Computed values

Q: What does r2SCAN give for Cu10HfLa (Pmmm, orthorhombic)?
A: The Drude plasma frequency is 4.54 eV, the root mean square (RMS) electron velocity on the Fermi surface is 4.35 ×10⁵ m/s, the ρ·λ is 11.1 ×10⁻¹⁶ Ω m², the smallest principal plasma frequency is 3.71 eV, the largest intraband plasma frequency is 5.67 eV and the ρ × λ (best axis) is 7.64 ×10⁻¹⁶ Ω m².

Task: estimate the r2SCAN result for Y2PdGa2 (P4/mbm).
Answer: Drude plasma frequency 3.28 eV, root mean square (RMS) electron velocity on the Fermi surface 3.85 ×10⁵ m/s, ρ·λ 18.6 ×10⁻¹⁶ Ω m², smallest principal plasma frequency 2.62 eV, largest intraband plasma frequency 4.30 eV and ρ × λ (best axis) 10.5 ×10⁻¹⁶ Ω m²